Calculated properties

hexagonal silicon carbide (P63mc), interstitial helium at the (0001) quadruple Shockley stacking fault, (4,4) in Zhdanov notation,, 4H polytype, Zhdanov numbers counted towards the Si face, charge 0 by HSE06 on r2SCAN geometries (VASP) (remark: not checked against measurements) => segregation energy (on the lowest site in or beside the fault, negative if bound) -0.004 eV
CO/CoSi2(111) adlayer system with Si termination, 1.12 nm² cell by optB88-vdW//rev-vdW-DF2 (remark: not checked against measurements; the surface itself rearranges; at best metastable in rev-vdW-DF2; a forced packing, past saturation) => mean adsorption energy per adsorbate (negative if bound) (14.3 per nm²) -0.44 eV
gaseous BiCl by PBE0-D3(BJ) (remark: spin-orbit coupling is treated only roughly) => Bi-Cl distance (centre to ligand) 2.432 Å, intrinsic atomic orbital charge on the central Bi 0.37 e, Bader charge on the central Bi 0.54 e
sapphire (alumina), copper atom occupying an aluminum lattice site, charge -2, Cu relaxed off the site, no free-carrier scattering, 1e20 defects/cm³, averaged over directions by PBEsol (partly with r2SCAN force constants) + T-matrix and Boltzmann transport (remark: the same calculation in r2SCAN missed its lab check on dopants that give free carriers; the defect's scattering is probably a little low; may not be converged in the phonon mesh) => reduction of the lattice thermal conductivity at 300 K 28 %, added thermal resistivity at 300 K 11 m K/kW
gas-phase dissociative electron attachment e⁻ + SnMeBr → SnBr⁻ + CH3 by r2SCAN-D4//ωB97X-D3(BJ) (remark: not checked against measurements) => thermochemical threshold energy at 0 K 0.64 eV
(21-30)-plane 180° domain wall of wz-AlN, an IDB* with a kink every 2½ cells, whose step moves those kinks, at +5% biaxial strain across the polar axis by LDA on r2SCAN+rVV10 geometries (remark: not checked against measurements) => wall energy 222.6 mJ/m², barrier for the whole wall to move one step 99.1 mJ/m²
gaseous Bi(vinyl), name: vinylbismuth by ωB97M-V//ωB97X-D3(BJ) => change in the cation's energy on relaxing from the neutral's geometry -0.04 eV, change in the anion's energy on relaxing from the neutral's geometry -0.04 eV
monoclinic Al7BN8 (Cm), tungsten atom occupying an aluminum lattice site, an ordered alloy, on the 4b site with 4 N neighbours at a mean 1.90 Å by DD-RSH-CAM => highest stable charge 3 e
amorphous oxide with a metal composition of In:Ga:Zn = 1:4:1, O atom (bonded to 2 Ga and 1 Zn; 2.68 Å from the defect) at an O vacancy holding one H (charge +1; as H on metal; the missing O was bonded to 1 In and 2 Ga; nearest metals Zn at 2.0 Å, In at 2.3 Å, Ga at 2.7 Å, Ga at 3.1 Å and Ga at 3.4 Å) by r²SCAN (remark: not checked against measurements; a learned potential made the glass; includes a lasting rearrangement of the glass; without the cell's charged background, about 0.2 eV higher per unit of positive charge; with the core hole its sign may differ) => initial-state O 1s binding-energy shift (relative to its element's mean in the defect-free film) 0.56 eV, initial-state O 1s binding-energy shift (relative to the same atom without the defect) -0.19 eV
methylated amorphous SiO2 (a model of SiOCH), with 2.8 Si-CH3 and 1.4 OH per nm², reaction Ru(tmm)(CO)3 → Ru(tmm)(CO)2* + CO (Ru(tmm)(CO)3 = tricarbonyl(trimethylenemethane)ruthenium) at a full inhibitor layer of HCOOH (bound by HCOOH + OH* → CHO2* + H2O; 1.4 per nm²), 1.45 nm² cell, gas at 10 Pa by transition-state theory on r2SCAN+rVV10 (remark: not checked against measurements; an unconfirmed saddle; one patch of a glass that a learned potential made; the slab may have a lower form; with estimated vibrations) => Arrhenius activation energy of the reaction from the adsorbed state (250 °C) 1.76 eV, log10 of the prefactor of the reaction from the adsorbed state in s⁻¹ (250 °C) 13.1, log10 of the rate constant of the reaction from the adsorbed state in s⁻¹ (250 °C) -3.9, log10 of the reverse rate constant in s⁻¹ (250 °C) 9.6, log10 of the reaction probability per collision (250 °C) -17.5
the reaction Ru(cymene)* → Ru* + cymene* on Ru(0001), cymene: p-cymene by harmonic transition-state theory on optB88-vdW//rev-vdW-DF2 (remark: the same calculation in rev-vdW-DF2 missed its lab check on barriers; the saddle has no imaginary mode on a rigid slab) => log10 of the forward rate constant in s⁻¹ (200 °C) 3.0, log10 of the forward rate constant in s⁻¹ (300 °C) 4.5, log10 of the forward rate constant in s⁻¹ (400 °C) 5.6, log10 of the backward rate constant in s⁻¹ (300 °C, per site at unit coverages) 4.0
gas-phase dissociation MoPhF5 → MoF5 + Ph by PBE0-D3(BJ)//ωB97X-D3(BJ) (remark: not checked against measurements) => bond dissociation energy at 0 K 1.40 eV
the Si vacancy on Ca/Si-terminated CrB-type CaSi(001), ideal cut by RPBE (remark: the same calculation in r2SCAN missed its lab check on pure metals' adatoms; may not be converged with the cell's size; this ideal face wouldn't be stable in equilibrium) => migration barrier (along [100]) 1.50 eV, migration barrier (across [100]) 1.50 eV
non-polar orthorhombic (Pbcn) HfO2 with Y on 6.25% of the cation sites and compensating vacancies on 1.56% of the O sites, with the dopants filling adjacent cation planes in turn, normal to the polar phase's b axis, stress-free, Hf30Y2O63 cell by r2SCAN+rVV10 (remark: not checked against measurements) => calculated band gap (counting any defect levels) 4.00 eV
BH2OC(CH3)(CHC(CH3)(O))(ads) on Mo(111) by detailed balance with unit sticking on RPBE//rev-vdW-DF2 (remark: the same calculation in rev-vdW-DF2 missed its lab check on binding energies) => log10 of the desorption rate constant in s⁻¹ (200 °C) 5.6, log10 of the desorption rate constant in s⁻¹ (300 °C) 7.9, log10 of the desorption rate constant in s⁻¹ (400 °C) 9.5
unsupported 8-cation-layer Hf0.5Zr0.5O2 (101) slab cleaved from the tetragonal P42/nmc phase, indexed on a 3.6 × 3.6 × 5.2 Å cell, Hf and Zr in alternate planes, bare by one-shot HSE06 on r2SCAN+rVV10 orbitals and geometries (remark: not checked against measurements; the k-mesh can miss a band edge) => ionisation energy (mean of both faces) 7.88 eV, electron affinity (mean of both faces) 2.27 eV, calculated band gap (counting any surface states) 5.62 eV